Computed values

pre-reaction complex of the gas-phase ligand exchange MoBr₄ + SiCl₄ → MoBr₃Cl + SiBrCl₃, spin triplet by ωB97X-D3(BJ) => r_Mo–Br (bond cleaved in the reaction) 2.36 Å, Mo–Br Mayer BO (bond cleaved in the reaction) 1.15, r_Si–Cl (bond cleaved in the reaction) 2.02 Å, Si–Cl Mayer BO (bond cleaved in the reaction) 1.20, Mo-Cl bond distance (bond that forms during the reaction) 3.63 Å, Mo-Cl Mayer bond order (bond formed by the reaction) 0.06